Relaxed structures from a DFT study of Mn substituting for Mo at the coincidence interface of tetragonal MoSi2(110) with Ti(0001)

They can include metastable forms and reference structures, such as a clean host or a free molecule. Learned potentials proposed many of the starting structures, and made any amorphous part.

A slab (MnMo23Si48Ti36, net moment 5.6 μB), relaxed in r2SCAN with the first 21 atoms held:
108
Lattice="9.0347 0 0 4.4959 7.8367 0 0 0 33.43" pbc="T T F"
Ti 10.516 4.363 13.016
Ti 2.945 1.771 13.257
Ti 9.066 1.794 13.306
Ti 4.446 4.381 13.315
Ti 7.566 4.384 13.306
Ti 8.995 6.923 13.257
Ti 12.007 6.926 13.315
Ti 5.987 1.74 13.469
Ti 5.987 6.973 13.479
Si 1.507 1.672 15.484
Si 3.769 3 15.485
Si 8.193 3.018 15.507
Si 3.794 5.703 15.51
Si 8.194 5.725 15.484
Si 10.472 7.026 15.485
Mo 10.506 4.357 15.568
Mo 3.746 0.442 15.699
Mo 8.253 0.444 15.681
Mo 5.991 4.351 15.681
Si 5.982 1.737 15.907
Si 6.004 6.983 15.912
Mn 5.155 6.771 4.655
Ti 7.486 2.635 6.502
Ti 10.529 2.611 6.483
Ti 3.245 5.38 6.471
Ti 7.316 7.758 6.475
Ti 10.513 7.824 6.498
Ti 4.465 2.525 6.639
Ti 6.059 5.174 6.596
Ti 9.049 5.235 6.654
Ti 8.983 0.125 6.807
Ti 10.663 4.342 8.607
Ti 2.887 1.639 8.687
Ti 6.107 1.715 8.713
Ti 4.504 4.353 8.727
Ti 8.961 7.101 8.668
Ti 8.995 1.92 8.767
Ti 7.473 4.292 8.768
Ti 6.005 6.871 8.795
Ti 11.882 6.946 8.773
Ti 9.032 5.252 10.914
Ti 0.044 0.013 11.036
Ti 4.529 2.591 11.045
Ti 10.522 2.631 10.986
Ti 3.045 5.245 11
Ti 5.992 0.062 11.095
Ti 7.446 2.593 11.129
Ti 5.998 5.285 11.119
Ti 7.43 7.794 11.087
Si 9.395 3.714 17.792
Si 11.621 5.004 17.789
Si 4.844 1.078 17.947
Si 9.386 1.1 17.865
Mo 2.608 2.402 17.863
Mo 7.151 2.414 17.918
Si 4.859 3.71 17.864
Si 7.123 5.007 17.865
Mo 4.832 6.305 17.919
Mo 9.376 6.317 17.863
Si 7.14 7.641 17.947
Si 11.629 7.618 17.864
Mo 8.258 0.445 20.148
Si 1.49 1.761 20.127
Si 3.72 3.054 20.127
Mo 5.993 4.355 20.144
Mo 10.509 4.36 20.137
Si 8.262 5.666 20.128
Si 10.492 6.958 20.127
Mo 3.742 0.441 20.167
Si 6.015 1.757 20.163
Si 8.254 3.054 20.152
Si 3.73 5.666 20.154
Si 5.966 6.96 20.164
Si 4.86 1.091 22.413
Si 9.386 1.086 22.4
Mo 2.611 2.404 22.402
Mo 7.127 2.405 22.421
Si 4.871 3.716 22.401
Si 9.395 3.718 22.398
Si 7.107 5.009 22.401
Si 11.632 5.011 22.417
Mo 4.857 6.311 22.396
Mo 9.369 6.319 22.402
Si 7.108 7.624 22.432
Si 11.638 7.621 22.4
Mo 8.267 0.43 24.623
Mo 3.721 0.435 24.665
Si 6.02 1.734 24.691
Si 1.506 1.77 24.675
Si 8.257 3.029 24.69
Si 3.739 3.064 24.674
Mo 5.994 4.354 24.67
Mo 10.525 4.377 24.663
Si 3.77 5.691 24.733
Si 8.236 5.668 24.674
Si 5.938 6.946 24.735
Si 10.469 6.961 24.676
Mo 7.195 2.283 26.825
Mo 2.671 2.464 26.826
Mo 9.288 6.296 26.826
Si 4.856 1.037 26.939
Si 9.448 1.025 26.854
Si 4.998 3.612 26.926
Si 9.438 3.691 26.938
Si 7.134 4.848 26.926
Si 11.551 5.037 26.945
Si 11.659 7.538 26.854
Si 7.132 7.711 26.946

A slab (MnMo23Si48Ti36, net moment 14.1 μB), relaxed in r2SCAN with the first 21 atoms held:
108
Lattice="9.0347 0 0 4.4959 7.8367 0 0 0 33.43" pbc="T T F"
Ti 10.516 4.363 13.016
Ti 2.945 1.771 13.257
Ti 9.066 1.794 13.306
Ti 4.446 4.381 13.315
Ti 7.566 4.384 13.306
Ti 8.995 6.923 13.257
Ti 12.007 6.926 13.315
Ti 5.987 1.74 13.469
Ti 5.987 6.973 13.479
Si 1.507 1.672 15.484
Si 3.769 3 15.485
Si 8.193 3.018 15.507
Si 3.794 5.703 15.51
Si 8.194 5.725 15.484
Si 10.472 7.026 15.485
Mo 10.506 4.357 15.568
Mo 3.746 0.442 15.699
Mo 8.253 0.444 15.681
Mo 5.991 4.351 15.681
Si 5.982 1.737 15.907
Si 6.004 6.983 15.912
Mn 4.511 2.62 4.647
Ti 3.047 0.09 6.443
Ti 5.982 0.077 6.427
Ti 1.578 2.607 6.421
Ti 7.44 2.62 6.432
Ti 3.045 5.165 6.419
Ti 5.957 5.157 6.447
Ti 9.032 0.007 6.67
Ti 8.992 5.246 6.749
Ti 4.496 2.626 7.012
Ti 9 1.899 8.672
Ti 7.336 4.25 8.726
Ti 10.672 4.274 8.666
Ti 6.136 6.886 8.699
Ti 11.879 6.908 8.669
Ti 9.014 7.175 8.72
Ti 2.808 1.636 8.81
Ti 6.187 1.642 8.822
Ti 4.494 4.578 8.815
Ti 8.984 5.246 10.878
Ti 4.525 2.617 10.966
Ti 10.477 2.608 11.008
Ti 12.031 5.289 11.023
Ti 4.527 7.829 10.99
Ti 6.03 0.049 11.116
Ti 7.479 2.605 11.134
Ti 6.011 5.315 11.126
Ti 7.423 7.793 11.104
Si 9.394 3.714 17.791
Si 11.621 5.004 17.79
Si 4.843 1.078 17.947
Si 9.386 1.1 17.864
Mo 2.608 2.402 17.863
Mo 7.15 2.414 17.918
Si 4.858 3.71 17.863
Si 7.123 5.007 17.864
Mo 4.832 6.305 17.919
Mo 9.375 6.316 17.863
Si 7.139 7.641 17.947
Si 11.629 7.618 17.864
Mo 8.258 0.444 20.148
Si 1.489 1.761 20.127
Si 3.719 3.053 20.127
Mo 5.993 4.355 20.144
Mo 10.509 4.36 20.136
Si 8.261 5.666 20.127
Si 10.492 6.958 20.126
Mo 3.741 0.441 20.167
Si 6.014 1.756 20.163
Si 8.254 3.054 20.151
Si 3.73 5.665 20.154
Si 5.965 6.96 20.164
Si 4.859 1.091 22.413
Si 9.385 1.085 22.4
Mo 2.61 2.403 22.402
Mo 7.126 2.404 22.421
Si 4.87 3.715 22.401
Si 9.394 3.718 22.398
Si 7.106 5.009 22.401
Si 11.631 5.011 22.417
Mo 4.856 6.311 22.396
Mo 9.369 6.318 22.402
Si 7.107 7.624 22.432
Si 11.637 7.62 22.399
Mo 8.266 0.43 24.623
Mo 3.72 0.435 24.665
Si 6.019 1.734 24.692
Si 1.505 1.77 24.675
Si 8.255 3.029 24.69
Si 3.737 3.063 24.674
Mo 5.994 4.353 24.668
Mo 10.524 4.376 24.663
Si 3.77 5.69 24.733
Si 8.236 5.667 24.673
Si 5.938 6.946 24.736
Si 10.468 6.961 24.675
Mo 7.192 2.285 26.826
Mo 2.669 2.463 26.826
Mo 9.288 6.295 26.826
Si 4.854 1.037 26.94
Si 9.445 1.024 26.855
Si 4.995 3.61 26.923
Si 9.438 3.692 26.939
Si 7.135 4.848 26.923
Si 11.551 5.036 26.945
Si 11.66 7.539 26.855
Si 7.131 7.709 26.946

A slab (MnMo23Si48Ti36, net moment 7.1 μB), relaxed in r2SCAN with the first 21 atoms held:
108
Lattice="9.0347 0 0 4.4959 7.8367 0 0 0 33.43" pbc="T T F"
Ti 10.516 4.363 13.016
Ti 2.945 1.771 13.257
Ti 9.066 1.794 13.306
Ti 4.446 4.381 13.315
Ti 7.566 4.384 13.306
Ti 8.995 6.923 13.257
Ti 12.007 6.926 13.315
Ti 5.987 1.74 13.469
Ti 5.987 6.973 13.479
Si 1.507 1.672 15.484
Si 3.769 3 15.485
Si 8.193 3.018 15.507
Si 3.794 5.703 15.51
Si 8.194 5.725 15.484
Si 10.472 7.026 15.485
Mo 10.506 4.357 15.568
Mo 3.746 0.442 15.699
Mo 8.253 0.444 15.681
Mo 5.991 4.351 15.681
Si 5.982 1.737 15.907
Si 6.004 6.983 15.912
Ti 2.99 0.005 6.515
Ti 6.007 0.009 6.547
Ti 4.495 2.615 6.546
Ti 7.502 2.618 6.511
Ti 12.021 5.235 6.506
Ti 9.018 0.004 6.551
Ti 10.516 2.606 6.558
Ti 5.993 5.231 6.552
Ti 8.992 5.233 6.557
Ti 3.007 1.713 8.691
Ti 8.962 1.748 8.695
Ti 6.018 1.758 8.712
Ti 7.475 4.315 8.698
Ti 4.474 4.36 8.687
Ti 10.535 4.374 8.663
Ti 5.998 6.979 8.716
Ti 8.976 7.003 8.688
Ti 12.005 6.959 8.69
Ti 10.516 2.591 10.976
Ti 8.98 5.246 10.976
Ti 3.024 5.255 11.003
Ti 6.02 0.047 11.083
Ti 4.537 2.613 11.083
Ti 7.477 2.601 11.107
Ti 5.998 5.291 11.095
Ti 4.534 7.821 11.096
Ti 7.438 7.812 11.079
Si 9.394 3.714 17.79
Si 11.621 5.003 17.789
Si 4.844 1.079 17.946
Si 9.386 1.1 17.864
Mo 2.608 2.403 17.866
Mo 7.15 2.414 17.921
Si 4.859 3.71 17.863
Si 7.123 5.007 17.864
Mo 4.833 6.305 17.921
Mo 9.376 6.316 17.866
Si 7.141 7.641 17.946
Si 11.629 7.618 17.863
Si 1.49 1.761 20.129
Si 3.719 3.052 20.129
Mo 10.508 4.359 20.137
Si 3.727 5.664 20.147
Si 8.263 5.666 20.129
Si 10.492 6.958 20.129
Mo 3.744 0.441 20.166
Mo 8.259 0.443 20.152
Si 6.015 1.757 20.162
Si 8.254 3.054 20.151
Mo 5.992 4.357 20.152
Si 5.967 6.962 20.157
Si 4.864 1.09 22.419
Si 9.381 1.09 22.406
Mo 2.608 2.4 22.409
Mo 7.128 2.401 22.422
Si 4.869 3.711 22.405
Si 9.393 3.714 22.404
Si 7.112 5.008 22.406
Si 11.62 5.003 22.397
Mo 4.853 6.317 22.398
Mo 9.373 6.319 22.409
Si 7.12 7.63 22.412
Si 11.636 7.627 22.405
Si 3.738 5.671 24.644
Si 5.97 6.964 24.645
Mo 3.732 0.434 24.665
Mo 8.267 0.429 24.661
Si 1.493 1.76 24.698
Si 6.012 1.755 24.695
Si 3.723 3.041 24.698
Si 8.242 3.046 24.694
Mo 5.984 4.371 24.662
Mo 10.519 4.366 24.663
Si 8.263 5.67 24.698
Si 10.484 6.966 24.698
Mo 2.608 2.401 26.848
Mo 7.127 2.401 26.824
Mn 4.856 6.318 26.786
Mo 9.374 6.318 26.848
Si 4.914 3.71 26.949
Si 7.091 4.969 26.95
Si 11.635 5.011 26.905
Si 7.112 7.625 26.907
Si 11.657 7.667 26.949
Si 4.839 1.076 26.953
Si 9.337 1.091 26.95
Si 9.413 3.724 26.952
